DFT results

clean AlAs(001)-c(4×4)β, reaction Si2H6(g) → SiH3* + SiH3* (dissociative adsorption) at the two atoms of one dimer (bare As and bare As), centre dimer within its dimer block, A = 1.28 nm² by r2SCAN+rVV10 => out-of-plane dipole moment change per cell from the starting surface to the transition state (outward positive) 0.00 e Å
bare α-quartz SiO2(0001), closed by siloxane bridges, reaction GaMe3 → GaMe2* + Me* (dissociative adsorption), 1.44 nm² cell by r2SCAN+rVV10 (remark: another bond may react more easily; may be largely strain) => change in the supercell's outward dipole moment upon forming the adsorbed products from the surface before the step 0.83 e Å
hydroxylated (0001) surface of wurtzite ZnO, with bridging OH at 5.6 nm⁻², etch step *Zn + *OH + HI(g) → *Zn-I + H2O(g) (HI turning OH into H2O), in-plane cell area of 1.08 nm² by r2SCAN+rVV10 (remark: the polar slab has an unscreened field) => dipole moment change Δμ_z per cell (z pointing out of the surface, after minus before the step, any volatile product removed) -0.61 e Å
slab of Si₀.₅Ge₀.₅(100) with OH and H bonded to the Si and Ge atoms of each dimer, respectively, on alternating sides of the row, etch step (*Ge)2(*GeH)Si(OH) + HF(g) + H2O(g) → (*Ge)(*GeH)SiF(OH) + *GeH + H2O(g) (HF breaking the Si-Ge back bond, with H2O as the proton's relay), fourfold-coordinated Si, initially 1.66 Å from O and 2.39/2.39/2.46 Å from its Ge neighbors, 2.39 Å bond dissociates, 1.22 nm² simulation cell by r2SCAN+rVV10 (remark: one random arrangement of the alloy) => dipole moment change Δμ_z per cell (z pointing out of the surface, after minus before the step, any volatile product removed) -0.25 e Å
bare (110)-oriented rutile SnO₂ surface, etch step CCl4(g) → CCl3 (near the surface, with no covalent bond to it) + Cl (on 1 Sn), where the CCl3 is held as a cation (CCl4 breaking its C-Cl bond), in-plane cell area of 1.29 nm² by r2SCAN+rVV10 (remark: sensitive to the slab's thickness; the product is barely a minimum) => μ_⊥(products adsorbed) − μ_⊥(initial surface) per cell, positive toward the vacuum 1.36 e Å
hydrogen-terminated germanium (110) with one Ge-H bond per top-layer atom, etch step (*Ge)(*GeH)GeCl2 + HCl(g) → (*Ge)GeCl3 + *GeH2 (HCl breaking the Ge-Ge chain bond; once the site has reacted with 1 HCl), in-plane cell area of 1.36 nm² by r2SCAN+rVV10 (remark: other bonds change too; the saddle covers only a later part of the step) => change in surface-normal dipole per cell at the TS vs. the pre-reaction surface (outward positive) -0.55 e Å, transition-state Hirshfeld charge of the reacting chlorine atom -0.01 e, transition-state Hirshfeld charge of the reacting hydrogen atom 0.03 e
clean GaP(001)-2×4 with heterodimers, reaction Si2H6(g) → SiH3* + SiH3* (dissociative adsorption; SiH3 goes to the Ga atom and SiH3 to the P atom) at the two atoms of one dimer (bare Ga and bare P), simulation cell of area 2.36 nm² by r2SCAN+rVV10 (remark: the path's product lies well above the lowest) => change in the supercell's outward dipole moment upon forming the adsorbed products from the surface before the step -0.25 e Å
clean β-Ga₂O₃(010) surface, etch step *OH + *OH → *O + H2O(g) (H2O forming from OH and a neighbouring OH; once the site has reacted with 2 HF), in-plane cell area of 1.37 nm² by r2SCAN+rVV10 (remark: the saddle covers only a later part of the step; the surface is metastable, as it has a lower form) => change in surface-normal dipole per cell at the TS vs. the pre-reaction surface (outward positive) -0.04 e Å
bare anatase TiO₂(101), reaction NH3 → NH2* + H* (dissociative adsorption), simulation cell of area 1.16 nm² by r2SCAN+rVV10 => change in the supercell's outward dipole moment upon forming the adsorbed products from the surface before the step 0.31 e Å
hydrogen-terminated silicon (110) with one Si-H bond per top-layer atom, etch step (*Si)(*SiH)2Si(OH) + H2O2(g) → (*Si)(*SiH)Si(OH)2 + *SiH(OH) (H2O2 breaking the Si-Si chain bond), in-plane cell area of 1.25 nm² by r2SCAN+rVV10 => dipole moment change Δμ_z per cell (z pointing out of the surface, after minus before the step, any volatile product removed) 0.15 e Å
amorphous InGaZnO₄ with a surface OH density of 6.9 nm⁻², reaction O-H* + Zr(NMe2)4 → O-Zr(NMe2)3* + HNMe2 (first ligand exchange), simulation cell of area 1.16 nm² by r2SCAN+rVV10 (remark: one patch of a glass that a learned potential made) => change in slab dipole per cell along the outward normal from before to after the step, once any volatile product has left -0.05 e Å
otherwise clean GaN(11-20), reaction NH3(g) + Cl* → NH2* + HCl(g) (exchange with a surface group; the molecule's H atom bonds to the surface group's Cl atom, and the rest of the molecule stays on the surface) at a surface Ga atom, an adjacent N capped with H, A_cell = 1.14 nm² by r2SCAN+rVV10 => change in slab dipole per cell along the outward normal from before to after the step, once any volatile product has left 0.37 e Å
diamond(111) bearing one H atom on each of its top C atoms, etch step (*C)3CH + HCl(g) → (*C)3CCl + H2(g) (HCl replacing H), in-plane cell area of 0.88 nm² by r2SCAN+rVV10 => dipole moment change Δμ_z per cell (z pointing out of the surface, after minus before the step, any volatile product removed) -0.22 e Å
hydroxylated α-Al₂O₃(0001) with 15.3 bridging OH per nm², reaction O-H* + InMe2(dmp) → O-InMe(dmp)* + CH4 (first ligand exchange; dmp = 3-dimethylaminopropyl), simulation cell of area 1.37 nm² by r2SCAN+rVV10 => change in slab dipole per cell along the outward normal from before to after the step, once any volatile product has left 0.05 e Å